DFT results

InMnNaCl6 in P4_2nm, no. 102 was studied in r²SCAN+U+rVV10, where its net magnetization equals 0.00 Bohr magnetons per atom.

Within DFT (r2SCAN), AgAsF7 in Imma, no. 74 is found to have a net magnetization of 0.00 Bohr magnetons per atom.

Within DFT (r2SCAN), CuNi3 in P4/mmm, no. 123 is found to have a net magnetization of 0.00 Bohr magnetons per atom.

NiZrGeAs in P4/nmm, no. 129 was studied in DFT (r2SCAN), where its net magnetization equals 0.09 Bohr magnetons per atom.

Within DFT (r2SCAN), Ga2Sc5Sb2 in Cmce, no. 64 is found to have a net magnetization of 0.10 Bohr magnetons per atom.

CaNpO2Br in P21/m was studied in DFT (r2SCAN), where its net magnetization equals 0.00 Bohr magnetons per atom.

FeCr2Te4 in C2/m was studied in DFT (r2SCAN), where its net magnetization equals 1.40 Bohr magnetons per atom.

TaMnSr2O6 in P2_1/c, no. 14 was studied in r²SCAN+U, where its net magnetization equals 0.00 Bohr magnetons per atom.

Within DFT (r2SCAN), Ti3Mn4Ge4 in Immm is found to have a net magnetization of 0.85 Bohr magnetons per atom.

Within r²SCAN+U, FeZnF5 in P2_1/c, no. 14 is found to have a net magnetization of 0.00 Bohr magnetons per atom.

V2NaBr6 in C2/m, no. 12 was studied in r²SCAN+U+rVV10, where its net magnetization equals 0.56 Bohr magnetons per atom.

Within r²SCAN+rVV10, VRbSe2 in Fddd, no. 70 is found to have a net magnetization of 0.00 Bohr magnetons per atom.

Within r²SCAN+U, BaVP2O8 in P-1, no. 2 is found to have a net magnetization of 0.08 Bohr magnetons per atom.

GaRhCe in Pnma, no. 62 was studied in DFT (r2SCAN), where its net magnetization equals 0.30 Bohr magnetons per atom.

Within DFT (r2SCAN), TiRhSr2O6 in C2/m, no. 12 is found to have a net magnetization of 0.10 Bohr magnetons per atom.

YBa2F8 in C2/m, no. 12 was studied in DFT (r2SCAN), where its net magnetization equals 0.09 Bohr magnetons per atom.

NiLa2GeO6 in C2/m, no. 12 was studied in r²SCAN+U, where its net magnetization equals 0.00 Bohr magnetons per atom.

Within r²SCAN+U+rVV10, AuCu2Cl6 in C2/c, no. 15 is found to have a net magnetization of 0.11 Bohr magnetons per atom.

MnNiMg6O8 in P4/mmm, no. 123 was studied in r²SCAN+U, where its net magnetization equals 0.00 Bohr magnetons per atom.

Within DFT (r2SCAN), SrEu(CN2)I2 in Cm is found to have a net magnetization of 1.00 Bohr magnetons per atom.

Within r²SCAN+U, Nb2CeRb2O7 in Cmcm, no. 63 is found to have a net magnetization of 0.00 Bohr magnetons per atom.

PuBaLiTe3 in Cmcm, no. 63 was studied in r²SCAN+rVV10, where its net magnetization equals 0.00 Bohr magnetons per atom.

ZnRh2Ni6 in C2/m, no. 12 was studied in DFT (r2SCAN), where its net magnetization equals 0.65 Bohr magnetons per atom.

Within DFT (r2SCAN), Pt8CoMn2 in C2/m, no. 12 is found to have a net magnetization of 0.28 Bohr magnetons per atom.

Within DFT (r2SCAN), PtCo in I4_1/amd, no. 141 is found to have a net magnetization of 1.21 Bohr magnetons per atom. In experiments on PtCo (CuAu type, P4/mmm), the saturation moment per atom is 1 μB (0 K, ordered state).

Within DFT (r2SCAN), CdKRb2F6 in P2_1/c, no. 14 is found to have a net magnetization of 0.10 Bohr magnetons per atom.

BaSr8 in I4/mmm was studied in DFT (r2SCAN), where its net magnetization equals 0.18 Bohr magnetons per atom.

Pd4MnNb in C2/m, no. 12 was studied in DFT (r2SCAN), where its net magnetization equals 0.00 Bohr magnetons per atom.

Within r²SCAN+rVV10, Pu2CdKBr8 in P2/m, no. 10 is found to have a net magnetization of 0.92 Bohr magnetons per atom.

Within DFT (r2SCAN), SnPd6Mn in P4/mmm, no. 123 is found to have a net magnetization of 0.59 Bohr magnetons per atom.

Within DFT (r2SCAN), NiSr7 in C2/c, no. 15 is found to have a net magnetization of 0.06 Bohr magnetons per atom.

Within r²SCAN+U, CrMnNaF6 in P321, no. 150 is found to have a net magnetization of 0.67 Bohr magnetons per atom. In experiments on CrMnNaF6 (phase not stated), the saturation moment per atom is 0.67 μB (4.2 K).